Calculations on Ta on Hf's site in HfO2 in Pca21 (charge -2, spin 1/2, about C1 symmetry, nucleus: Ta with 6 O at 2.06 to 2.37 Å, part of the defect and with the most spin) with r2SCAN on HSE06 geometries (remark: transition-metal guests' couplings missed their lab check; this charge is never the stable one; the electron may be partly the host's own; the orbital term is left out, and may be large; the isotropic part lacks core polarization; in a test radical the isotropic part was over 25% off the all-electron value) yield an axial ¹⁸¹Ta hyperfine coupling b (A∥ = a + 2b) of 35.7 MHz.